Relaxed structures from a DFT study of these cases:
- tetrakis(dimethylamido)zirconium adsorbed on a full inhibitor layer of aniline (bound by aniline → C6H6N* + ½ H2; 2.7 per nm²) on bare W(110)
- the reaction [C6H5N]H* + Zr(NMe2)4 → [C6H5N]Zr(NMe2)3* + HNMe2 (Zr(NMe2)4 = tetrakis(dimethylamido)zirconium) at a full inhibitor layer of aniline (bound by aniline → C6H6N* + ½ H2; 2.7 per nm²) on bare W(110)
- the reaction Zr(NMe2)4 → C8H23N4Zr* + H* (by C-H scission; Zr(NMe2)4 = tetrakis(dimethylamido)zirconium) at a full inhibitor layer of aniline (bound by aniline → C6H6N* + ½ H2; 2.7 per nm²) on bare W(110)
- the reaction Zr(NMe2)4 → Zr(NMe2)3* + NMe2* (Zr(NMe2)4 = tetrakis(dimethylamido)zirconium) at a full inhibitor layer of aniline (bound by aniline → C6H6N* + ½ H2; 2.7 per nm²) on bare W(110)
- tetrakis(dimethylamido)zirconium adsorbed on a full inhibitor layer of aniline (bound by aniline → C6H6N* + ½ H2; 2.7 per nm²), less one molecule per cell, on bare W(110)
- the reaction Zr(NMe2)4 → C8H23N4Zr* + H* (by C-H scission; Zr(NMe2)4 = tetrakis(dimethylamido)zirconium) at a full inhibitor layer of aniline (bound by aniline → C6H6N* + ½ H2; 2.7 per nm²), less one molecule per cell, on bare W(110)

They can include metastable forms and reference structures, such as a clean host or a free molecule. Learned potentials proposed many of the starting structures, and made any amorphous part.

A slab (C32H48N8W84Zr), relaxed in r2SCAN+rVV10 with the first 42 atoms held:
173
Lattice="12.9382 0 0 -5.9863 11.47 0 0 0 30" pbc="T T F"
W 3.862 0.273 6
W 11.586 0.819 6
W 6.373 1.365 6
W 1.159 1.912 6
W 8.883 2.458 6
W 3.669 3.004 6
W -1.545 3.55 6
W 6.179 4.096 6
W 0.965 4.643 6
W 8.69 5.189 6
W 3.476 5.735 6
W -1.738 6.281 6
W 5.986 6.827 6
W 0.772 7.374 6
W 8.497 7.92 6
W 3.283 8.466 6
W -1.931 9.012 6
W 5.793 9.558 6
W 0.579 10.104 6
W -4.635 10.651 6
W 3.09 11.197 6
W 0 0 8.235
W 7.724 0.546 8.235
W 2.51 1.092 8.235
W 10.235 1.639 8.235
W 5.021 2.185 8.235
W -0.193 2.731 8.235
W 7.531 3.277 8.235
W 2.317 3.823 8.235
W 10.042 4.37 8.235
W 4.828 4.916 8.235
W -0.386 5.462 8.235
W 7.338 6.008 8.235
W 2.124 6.554 8.235
W -3.09 7.101 8.235
W 4.635 7.647 8.235
W -0.579 8.193 8.235
W 7.145 8.739 8.235
W 1.931 9.285 8.235
W -3.283 9.832 8.235
W 4.441 10.378 8.235
W -0.772 10.924 8.235
W 3.871 0.272 10.444
W 0.761 7.402 10.432
W 3.288 8.452 10.444
W 0.591 10.107 10.431
W 3.115 11.17 10.418
W 11.591 0.84 10.461
W 6.351 1.363 10.463
W 1.153 1.915 10.528
W 8.888 2.463 10.48
W 3.637 3.013 10.48
W -1.551 3.553 10.452
W 6.2 4.078 10.461
W 0.963 4.646 10.494
W 8.695 5.185 10.481
W 3.461 5.743 10.486
W -1.754 6.29 10.478
W 5.996 6.818 10.463
W 8.492 7.92 10.495
W -1.935 9.022 10.485
W 5.809 9.553 10.518
W -4.628 10.653 10.507
W 7.85 0.531 12.583
W 10.257 1.714 12.606
W 4.846 4.864 12.633
W -0.387 5.516 12.554
W -0.601 8.247 12.626
W -3.282 9.801 12.644
W 4.406 10.415 12.58
W 2.63 1.067 12.699
W 5.031 2.157 12.652
W -0.181 2.772 12.686
W 7.511 3.28 12.716
W 9.991 4.366 12.677
W 7.301 5.995 12.663
W 2.072 6.566 12.655
W -3.037 7.107 12.721
W 4.623 7.628 12.718
W 7.099 8.736 12.703
W 1.925 9.244 12.67
W -0.69 10.932 12.703
W 12.787 0.015 12.828
W 2.273 3.903 12.861
N 6.286 2.15 14.364
N 2.667 5.562 14.412
C 6.621 0.749 14.543
N 0.992 3.123 14.467
N -2.97 5.693 14.462
C 4.042 5.98 14.584
C -5.104 10.385 14.618
C -3.751 11.049 14.583
C 8.039 0.474 14.743
C 1 1.72 14.687
C 2.459 10.533 14.679
C 2.28 1.04 14.813
C 4.986 4.903 14.82
C 5.811 7.681 14.826
C 0.078 9.816 14.762
C -0.381 11.201 14.839
C 6.402 5.256 14.856
H 9.068 5.467 14.874
C 6.833 6.622 14.884
C 4.4 7.358 14.882
C 1.504 9.462 14.853
C -0.236 1.071 15.015
H -0.683 7.027 14.953
H 7.877 9.353 14.975
H 3.482 10.34 15.027
H -2.976 10.506 15.135
C 6.668 11.131 15.072
H 6.034 2.63 15.229
H 0.586 3.673 15.222
H -0.61 9.093 15.204
H 8.644 1.189 15.293
H 11.855 1.674 15.325
H 7.071 4.526 15.306
H 2.128 5.501 15.275
H 6.066 8.609 15.324
H 4.623 4.041 15.374
C -1.991 5.407 15.442
H 7.736 6.852 15.444
H 3.704 8.007 15.4
H 2.985 1.445 15.537
H 1.772 8.606 15.464
H 5.826 10.626 15.528
H -1.232 11.459 15.464
C -0.824 6.163 15.592
H -3.429 8.208 15.946
H 9.834 3.746 16.229
C -2.207 4.349 16.344
C 0.085 5.883 16.613
H 0.947 6.532 16.743
H -1.94 8.335 16.878
C -3.022 8.227 16.973
H 7.338 9.157 17.187
H 1.059 11.276 17.175
H 1.629 2.481 17.319
C -1.298 4.07 17.351
H -3.218 7.235 17.415
C -0.14 4.838 17.497
H 0.901 0.895 17.587
H 5.916 1.052 17.709
H 0.642 8.922 17.808
N -3.564 9.294 17.775
C 6.416 0.128 18.015
H -1.491 3.25 18.034
C 1.475 1.69 18.069
C 7.973 9.117 18.085
H 0.558 4.633 18.299
H 3.862 2.969 18.446
N -0.537 10.583 18.365
N 2.724 1.182 18.576
H 7.783 8.151 18.579
C 0.103 9.325 18.681
H 7.622 9.906 18.762
Zr -2.543 10.745 18.811
H 7.086 0.366 18.858
H 0.858 2.125 18.873
H -0.633 8.569 18.981
C 3.54 2.214 19.18
H 0.828 9.421 19.504
H 4.45 1.785 19.62
H 3.008 2.743 19.986
H -2.693 8.163 20.353
N -2.841 10.213 20.792
C -2.802 8.83 21.214
H 2.891 0.673 21.577
H -3.727 8.539 21.736
H -1.966 8.628 21.902
C -3.062 11.102 21.909
H -4.014 10.888 22.42
H -2.266 11.017 22.666

A slab (C32H48N8W84Zr), relaxed in r2SCAN+rVV10 with the first 42 atoms held:
173
Lattice="12.9382 0 0 -5.9863 11.47 0 0 0 30" pbc="T T F"
W 3.862 0.273 6
W 11.586 0.819 6
W 6.373 1.365 6
W 1.159 1.912 6
W 8.883 2.458 6
W 3.669 3.004 6
W -1.545 3.55 6
W 6.179 4.096 6
W 0.965 4.643 6
W 8.69 5.189 6
W 3.476 5.735 6
W -1.738 6.281 6
W 5.986 6.827 6
W 0.772 7.374 6
W 8.497 7.92 6
W 3.283 8.466 6
W -1.931 9.012 6
W 5.793 9.558 6
W 0.579 10.104 6
W -4.635 10.651 6
W 3.09 11.197 6
W 0 0 8.235
W 7.724 0.546 8.235
W 2.51 1.092 8.235
W 10.235 1.639 8.235
W 5.021 2.185 8.235
W -0.193 2.731 8.235
W 7.531 3.277 8.235
W 2.317 3.823 8.235
W 10.042 4.37 8.235
W 4.828 4.916 8.235
W -0.386 5.462 8.235
W 7.338 6.008 8.235
W 2.124 6.554 8.235
W -3.09 7.101 8.235
W 4.635 7.647 8.235
W -0.579 8.193 8.235
W 7.145 8.739 8.235
W 1.931 9.285 8.235
W -3.283 9.832 8.235
W 4.441 10.378 8.235
W -0.772 10.924 8.235
W 3.871 0.272 10.444
W 0.761 7.404 10.434
W 3.287 8.452 10.445
W 0.591 10.108 10.432
W 3.114 11.17 10.42
W 11.591 0.84 10.46
W 6.352 1.363 10.464
W 1.153 1.915 10.527
W 8.889 2.463 10.48
W 3.637 3.012 10.479
W -1.55 3.553 10.453
W 6.2 4.077 10.46
W 0.964 4.647 10.495
W 8.696 5.185 10.48
W 3.46 5.744 10.486
W -1.754 6.29 10.479
W 5.996 6.819 10.462
W 8.493 7.919 10.495
W -1.935 9.021 10.485
W 5.808 9.553 10.517
W -4.628 10.653 10.506
W 7.852 0.53 12.589
W 10.259 1.712 12.604
W 5.029 2.158 12.65
W 4.845 4.864 12.633
W -0.387 5.515 12.555
W -0.604 8.247 12.627
W -3.284 9.801 12.646
W 4.408 10.414 12.579
W 2.629 1.066 12.698
W -0.177 2.769 12.688
W 7.513 3.278 12.712
W 9.991 4.366 12.676
W 7.3 5.993 12.66
W 2.071 6.566 12.658
W -3.036 7.108 12.723
W 4.622 7.628 12.717
W 7.1 8.734 12.702
W 1.925 9.244 12.679
W -0.691 10.932 12.701
W 12.79 0.012 12.821
W 2.276 3.903 12.859
N 6.292 2.147 14.353
N 2.674 5.564 14.412
C 6.623 0.745 14.549
N 0.999 3.129 14.469
N 9.958 5.698 14.464
C 4.05 5.982 14.583
C -5.099 10.387 14.621
C -3.747 11.052 14.589
C 1.006 1.727 14.694
C 0.085 9.807 14.742
C 2.462 10.531 14.695
C 8.039 0.47 14.754
C 2.283 1.045 14.816
C 4.995 4.907 14.821
C 5.817 7.688 14.816
C -0.383 11.193 14.834
C 6.411 5.263 14.86
H 9.055 5.468 14.867
C 6.84 6.63 14.88
C 4.405 7.361 14.879
C 1.511 9.458 14.859
C -0.235 1.076 15.002
H -0.683 7.011 14.981
H 7.882 9.357 14.984
H 3.484 10.341 15.044
H -2.969 10.51 15.136
C 6.667 11.135 15.058
H 6.058 2.644 15.212
H 0.591 3.68 15.222
H -0.605 9.076 15.17
H 8.647 1.191 15.294
H 11.856 1.679 15.312
H 7.08 4.535 15.312
H 2.14 5.493 15.276
H 6.068 8.617 15.315
H 4.635 4.045 15.376
C -2.01 5.398 15.447
H 7.747 6.864 15.432
H 3.711 8.007 15.403
H 3.003 1.458 15.519
H 1.771 8.606 15.479
H 5.829 10.632 15.523
H -1.229 11.436 15.471
C -0.836 6.141 15.609
H -3.125 8.283 16.112
H 9.792 3.744 16.216
C -2.242 4.335 16.339
C 0.069 5.838 16.628
H 0.937 6.475 16.767
H 5.2 1.874 16.871
H 7.474 8.748 17.06
C -2.797 8.307 17.169
H -1.751 8.63 17.172
H 1.337 0.417 17.272
C -1.337 4.033 17.343
H 0.464 11.179 17.307
C -0.169 4.783 17.498
H -2.82 7.267 17.532
H 0.944 2.055 17.796
C 4.754 1.743 17.872
H 3.77 2.22 17.861
H -1.543 3.209 18.019
N -3.603 9.179 17.987
H -0.199 0.723 18.08
C 0.869 0.994 18.084
C 7.955 8.754 18.051
N 4.645 0.349 18.224
H 0.527 4.558 18.297
C -0.044 11.173 18.282
H 7.861 7.734 18.457
H 5.392 2.301 18.577
H -0.146 10.125 18.589
H 7.371 9.422 18.692
H 6.609 0.193 19.009
Zr -2.968 10.832 19.046
N 1.506 0.711 19.352
H 0.924 2.483 20.343
C 0.888 1.388 20.462
H -0.172 1.112 20.57
H -2.946 8.12 20.775
N -2.34 10.119 20.865
H 4.438 0.563 21.23
H 1.397 1.134 21.393
C -2.409 8.797 21.442
H -1.406 8.376 21.618
C -1.614 11.048 21.707
H -0.585 10.709 21.901
H -2.928 8.804 22.412
H -2.104 11.187 22.682

A slab (C24H24N4W84), relaxed in r2SCAN+rVV10 with the first 42 atoms held:
136
Lattice="12.9382 0 0 -5.9863 11.47 0 0 0 25" pbc="T T F"
W 3.862 0.273 6
W 11.586 0.819 6
W 6.373 1.365 6
W 1.159 1.912 6
W 8.883 2.458 6
W 3.669 3.004 6
W -1.545 3.55 6
W 6.179 4.096 6
W 0.965 4.643 6
W 8.69 5.189 6
W 3.476 5.735 6
W -1.738 6.281 6
W 5.986 6.827 6
W 0.772 7.374 6
W 8.497 7.92 6
W 3.283 8.466 6
W -1.931 9.012 6
W 5.793 9.558 6
W 0.579 10.104 6
W -4.635 10.651 6
W 3.09 11.197 6
W 0 0 8.235
W 7.724 0.546 8.235
W 2.51 1.092 8.235
W 10.235 1.639 8.235
W 5.021 2.185 8.235
W -0.193 2.731 8.235
W 7.531 3.277 8.235
W 2.317 3.823 8.235
W 10.042 4.37 8.235
W 4.828 4.916 8.235
W -0.386 5.462 8.235
W 7.338 6.008 8.235
W 2.124 6.554 8.235
W -3.09 7.101 8.235
W 4.635 7.647 8.235
W -0.579 8.193 8.235
W 7.145 8.739 8.235
W 1.931 9.285 8.235
W -3.283 9.832 8.235
W 4.441 10.378 8.235
W -0.772 10.924 8.235
W 3.872 0.272 10.446
W 0.76 7.403 10.433
W 3.289 8.451 10.444
W 0.59 10.108 10.431
W 3.114 11.171 10.419
W 11.591 0.84 10.461
W 6.351 1.363 10.463
W 1.153 1.915 10.527
W 8.889 2.464 10.48
W 3.638 3.012 10.481
W -1.551 3.552 10.452
W 6.2 4.077 10.461
W 0.964 4.646 10.494
W 8.695 5.185 10.48
W 3.461 5.744 10.485
W -1.754 6.291 10.48
W 5.996 6.819 10.462
W 8.492 7.92 10.495
W -1.935 9.022 10.486
W 5.809 9.554 10.518
W -4.629 10.653 10.507
W 7.851 0.532 12.586
W 10.259 1.715 12.605
W 4.844 4.865 12.634
W -0.387 5.517 12.554
W -0.602 8.247 12.628
W -3.283 9.8 12.644
W 4.406 10.416 12.58
W 2.63 1.066 12.699
W 5.033 2.157 12.652
W -0.181 2.774 12.684
W 7.511 3.28 12.716
W 9.988 4.368 12.677
W 7.297 5.994 12.658
W 2.07 6.566 12.657
W -3.036 7.11 12.722
W 4.623 7.629 12.715
W 7.097 8.736 12.705
W 1.925 9.242 12.668
W -0.687 10.932 12.703
W 12.787 0.013 12.829
W 2.275 3.901 12.855
N 6.29 2.153 14.364
N 2.674 5.564 14.411
N 0.995 3.124 14.461
N 9.947 5.701 14.464
C 6.627 0.753 14.551
C 4.049 5.986 14.582
C -5.102 10.384 14.624
C -3.75 11.05 14.585
C 8.044 0.476 14.746
C 1.003 1.722 14.693
C 2.463 10.535 14.67
C 2.282 1.041 14.815
C 4.997 4.912 14.819
C 5.811 7.696 14.823
C 1.508 9.463 14.845
C 0.082 9.818 14.761
C -0.373 11.204 14.847
C 6.413 5.272 14.857
H 9.042 5.47 14.86
C 6.837 6.64 14.881
C 4.401 7.365 14.879
C -0.232 1.072 15.02
H -0.704 7.021 15.014
H 7.88 9.353 14.985
H 3.487 10.341 15.017
H -2.968 10.503 15.121
C 6.671 11.134 15.075
H 6.037 2.638 15.226
H 0.591 3.678 15.214
H -0.604 9.09 15.198
H 8.653 1.187 15.297
H 11.857 1.675 15.323
H 7.083 4.546 15.311
H 2.137 5.499 15.275
H 6.061 8.622 15.326
H 4.638 4.054 15.379
H 7.747 6.876 15.426
H 3.702 8.01 15.397
H 2.997 1.454 15.523
C -2.025 5.395 15.451
H 1.774 8.617 15.472
H 5.829 10.63 15.53
H -1.234 11.465 15.454
C -0.858 6.143 15.632
H 9.789 3.715 16.182
C -2.251 4.311 16.32
C 0.056 5.815 16.634
H 0.925 6.448 16.783
C -1.336 3.983 17.307
C -0.168 4.731 17.472
H -1.532 3.137 17.956
H 0.535 4.486 18.259

A slab (C32H48N8W84Zr), relaxed in r2SCAN+rVV10 with the first 42 atoms held:
173
Lattice="12.9382 0 0 -5.9863 11.47 0 0 0 30" pbc="T T F"
W 3.862 0.273 6
W 11.586 0.819 6
W 6.373 1.365 6
W 1.159 1.912 6
W 8.883 2.458 6
W 3.669 3.004 6
W -1.545 3.55 6
W 6.179 4.096 6
W 0.965 4.643 6
W 8.69 5.189 6
W 3.476 5.735 6
W -1.738 6.281 6
W 5.986 6.827 6
W 0.772 7.374 6
W 8.497 7.92 6
W 3.283 8.466 6
W -1.931 9.012 6
W 5.793 9.558 6
W 0.579 10.104 6
W -4.635 10.651 6
W 3.09 11.197 6
W 0 0 8.235
W 7.724 0.546 8.235
W 2.51 1.092 8.235
W 10.235 1.639 8.235
W 5.021 2.185 8.235
W -0.193 2.731 8.235
W 7.531 3.277 8.235
W 2.317 3.823 8.235
W 10.042 4.37 8.235
W 4.828 4.916 8.235
W -0.386 5.462 8.235
W 7.338 6.008 8.235
W 2.124 6.554 8.235
W -3.09 7.101 8.235
W 4.635 7.647 8.235
W -0.579 8.193 8.235
W 7.145 8.739 8.235
W 1.931 9.285 8.235
W -3.283 9.832 8.235
W 4.441 10.378 8.235
W -0.772 10.924 8.235
W 3.868 0.269 10.446
W 0.762 7.402 10.43
W 3.287 8.452 10.444
W 0.592 10.111 10.426
W 3.113 11.172 10.418
W 11.589 0.839 10.461
W 6.351 1.362 10.465
W 1.153 1.913 10.528
W 8.887 2.465 10.482
W 3.636 3.01 10.481
W -1.549 3.55 10.452
W 6.197 4.075 10.46
W 0.965 4.644 10.493
W 8.701 5.188 10.484
W 3.461 5.744 10.484
W -1.75 6.283 10.471
W 5.997 6.816 10.458
W 8.497 7.921 10.505
W -1.934 9.021 10.486
W 5.808 9.553 10.516
W -4.632 10.655 10.508
W -0.396 5.518 12.548
W 7.851 0.529 12.593
W 10.254 1.711 12.606
W 5.024 2.154 12.649
W 4.84 4.861 12.637
W 7.298 5.989 12.649
W -0.572 8.242 12.6
W 4.402 10.418 12.577
W 2.622 1.048 12.701
W -0.179 2.77 12.688
W 7.508 3.276 12.715
W 9.994 4.366 12.681
W 2.073 6.565 12.654
W 4.623 7.626 12.72
W 7.059 8.741 12.693
W 1.93 9.246 12.676
W -3.249 9.797 12.682
W -0.69 10.923 12.704
W 12.784 0.007 12.824
W -3.043 7.099 12.758
W 2.274 3.913 12.853
H -3.172 8.458 14.026
N 6.281 2.137 14.356
N 2.687 5.575 14.41
N 0.998 3.153 14.469
N 9.929 5.625 14.495
C 6.62 0.736 14.551
C 4.065 5.992 14.579
C -3.768 11.069 14.626
C 0.995 1.757 14.704
C 0.096 9.789 14.736
C -5.12 10.412 14.665
C 2.47 10.531 14.676
C 8.04 0.471 14.754
C 2.268 1.068 14.818
C 5.009 4.914 14.818
C 6.429 5.267 14.836
C 5.838 7.699 14.794
C -0.38 11.175 14.835
H 9.01 5.404 14.861
C 6.863 6.637 14.853
H -0.576 6.737 14.886
C 4.421 7.373 14.875
C 1.525 9.449 14.853
C -0.25 1.112 15.002
H 7.848 9.387 15.041
H 3.496 10.344 15.021
H -0.587 9.041 15.15
C 6.647 11.171 15.073
H 6.055 2.642 15.213
H 0.571 3.714 15.204
H -2.996 10.551 15.204
H 8.644 1.189 15.303
H 11.837 1.721 15.292
H 7.096 4.539 15.294
H 2.158 5.491 15.276
H 6.093 8.624 15.302
H 4.653 4.059 15.388
H 7.778 6.87 15.392
H 3.735 8.015 15.416
H 3.005 1.497 15.493
C -2.091 5.35 15.523
H 1.792 8.602 15.479
H 5.796 10.675 15.523
H -1.243 11.415 15.451
C -0.847 5.985 15.629
H -2.864 8.19 16.117
H 9.554 3.894 16.433
C 10.503 4.417 16.519
C 0.001 5.72 16.703
H 0.93 6.277 16.789
H 5.182 1.807 16.87
H 7.62 7.969 17.225
C -2.76 8.224 17.21
H 1.637 0.761 17.274
H 0.313 11.043 17.263
H -1.731 8.507 17.44
C -1.579 4.145 17.575
H -2.933 7.214 17.598
C -0.353 4.802 17.685
C 7.957 8.904 17.664
N -3.696 9.183 17.788
H -0.021 0.829 17.851
C 4.802 1.747 17.9
H 3.849 2.281 17.938
H 7.224 9.614 18.031
C 1.008 1.119 18.105
H 1.062 2.217 18.094
N 4.634 0.374 18.314
H 11.065 3.419 18.326
C -0.109 11.091 18.275
H 5.517 2.279 18.544
H 0.303 4.612 18.526
H -0.272 10.056 18.61
H 6.632 0.059 18.943
Zr -2.952 10.815 19.038
N 1.439 0.548 19.368
H 12.497 0.594 20.324
C 0.6 0.912 20.481
H 0.586 2.001 20.633
H -4.345 9.116 20.714
N -2.416 9.96 20.811
H -0.476 10.639 21.184
C -3.449 9.096 21.35
H 0.965 0.449 21.399
H -3.12 8.049 21.41
C -1.222 9.973 21.619
H -0.777 8.97 21.704
H -3.758 9.41 22.357
H -1.431 10.322 22.64

A slab (C32H48N8W84Zr), relaxed in r2SCAN+rVV10 with the first 42 atoms held:
173
Lattice="12.9382 0 0 -5.9863 11.47 0 0 0 30" pbc="T T F"
W 3.862 0.273 6
W 11.586 0.819 6
W 6.373 1.365 6
W 1.159 1.912 6
W 8.883 2.458 6
W 3.669 3.004 6
W -1.545 3.55 6
W 6.179 4.096 6
W 0.965 4.643 6
W 8.69 5.189 6
W 3.476 5.735 6
W -1.738 6.281 6
W 5.986 6.827 6
W 0.772 7.374 6
W 8.497 7.92 6
W 3.283 8.466 6
W -1.931 9.012 6
W 5.793 9.558 6
W 0.579 10.104 6
W -4.635 10.651 6
W 3.09 11.197 6
W 0 0 8.235
W 7.724 0.546 8.235
W 2.51 1.092 8.235
W 10.235 1.639 8.235
W 5.021 2.185 8.235
W -0.193 2.731 8.235
W 7.531 3.277 8.235
W 2.317 3.823 8.235
W 10.042 4.37 8.235
W 4.828 4.916 8.235
W -0.386 5.462 8.235
W 7.338 6.008 8.235
W 2.124 6.554 8.235
W -3.09 7.101 8.235
W 4.635 7.647 8.235
W -0.579 8.193 8.235
W 7.145 8.739 8.235
W 1.931 9.285 8.235
W -3.283 9.832 8.235
W 4.441 10.378 8.235
W -0.772 10.924 8.235
W 3.868 0.269 10.445
W 0.762 7.402 10.43
W 3.287 8.452 10.444
W 0.592 10.111 10.426
W 3.112 11.171 10.418
W 11.589 0.839 10.461
W 6.351 1.363 10.466
W 1.153 1.913 10.528
W 8.888 2.465 10.482
W 3.636 3.011 10.481
W -1.549 3.55 10.453
W 6.197 4.075 10.46
W 0.965 4.644 10.494
W 8.701 5.188 10.483
W 3.461 5.745 10.485
W -1.75 6.283 10.471
W 5.996 6.816 10.458
W 8.497 7.921 10.504
W -1.934 9.021 10.485
W 5.808 9.553 10.516
W -4.632 10.655 10.508
W -0.396 5.518 12.548
W 7.851 0.529 12.591
W 10.254 1.709 12.607
W 5.023 2.155 12.649
W 4.841 4.862 12.638
W 7.299 5.989 12.648
W -0.573 8.242 12.6
W 4.404 10.419 12.576
W 2.621 1.048 12.7
W -0.178 2.769 12.688
W 7.509 3.276 12.714
W 9.994 4.366 12.681
W 2.072 6.567 12.653
W 4.622 7.627 12.721
W 7.06 8.74 12.693
W 1.93 9.248 12.677
W -3.248 9.797 12.681
W -0.69 10.924 12.704
W 12.785 0.006 12.824
W -3.043 7.099 12.758
W 2.274 3.914 12.853
H -3.168 8.458 14.025
N 6.283 2.138 14.354
N 2.686 5.576 14.41
N 0.999 3.154 14.47
N 9.927 5.626 14.494
C 6.621 0.737 14.55
C 4.064 5.993 14.579
C -3.767 11.069 14.627
C 0.997 1.757 14.704
C 0.094 9.789 14.735
C -5.119 10.411 14.667
C 2.468 10.531 14.683
C 8.04 0.471 14.755
C 2.269 1.068 14.818
C 5.008 4.915 14.82
C 6.428 5.268 14.835
C 5.837 7.701 14.795
C -0.381 11.177 14.834
H 9.007 5.403 14.858
C 6.862 6.639 14.852
H -0.575 6.733 14.889
C 4.42 7.374 14.876
C 1.524 9.45 14.858
C -0.249 1.112 14.999
H 7.849 9.388 15.045
H 3.493 10.342 15.027
H -0.589 9.041 15.147
C 6.648 11.171 15.072
H 6.057 2.644 15.211
H 0.573 3.714 15.206
H -2.995 10.55 15.203
H 8.644 1.19 15.302
H 11.838 1.721 15.29
H 7.096 4.54 15.292
H 2.157 5.493 15.276
H 6.092 8.625 15.303
H 4.653 4.06 15.391
H 7.776 6.872 15.393
H 3.734 8.015 15.416
H 3.01 1.498 15.49
C -2.095 5.352 15.526
H 1.789 8.6 15.48
H 5.796 10.676 15.521
H -1.239 11.418 15.455
C -0.851 5.985 15.634
H -2.9 8.178 16.102
H 9.545 3.899 16.434
C 10.494 4.421 16.522
C -0.006 5.721 16.711
H 0.923 6.276 16.799
H 5.228 1.82 16.896
C -2.787 8.219 17.194
H 1.681 0.8 17.276
H 7.591 7.953 17.26
H 0.323 11.04 17.255
H -1.756 8.506 17.413
C -1.592 4.15 17.582
H -2.954 7.211 17.591
C -0.365 4.805 17.693
C 7.934 8.895 17.68
H 0.011 0.862 17.816
N -3.718 9.179 17.776
C 4.834 1.746 17.92
H 3.889 2.293 17.957
C 1.035 1.144 18.1
H 1.092 2.242 18.111
H 7.208 9.609 18.052
N 4.641 0.367 18.305
H 11.048 3.426 18.333
C -0.109 11.071 18.263
H 0.287 4.617 18.538
H 5.548 2.254 18.584
H -0.284 10.032 18.576
H 6.63 0.019 18.948
Zr -2.959 10.812 19.011
N 1.435 0.545 19.359
H 12.471 0.558 20.272
C 0.569 0.879 20.46
H 0.545 1.964 20.638
H -4.314 9.017 20.704
N -2.42 9.939 20.777
H -0.509 10.703 21.142
C -3.412 9.036 21.329
H 0.916 0.395 21.375
H -3.039 8.004 21.388
H -0.727 9.015 21.639
C -1.219 9.996 21.574
H -3.719 9.339 22.34
H -1.434 10.32 22.602
